HfNi4Rh (F-43m) was studied in DFT (r2SCAN), where its electrons per atom (filled shells, Hf 5d) equals 3.1, its band centre from the Fermi level (filled shells, Hf 5d) equals -2.80 eV, its electrons per atom (filled shells, Ni 3d) equals 8.8, its band centre from the Fermi level (filled shells, Ni 3d) equals -2.05 eV, its electrons per atom (filled shells, Rh 4d) equals 8.4 and its band centre from the Fermi level (filled shells, Rh 4d) equals -2.42 eV.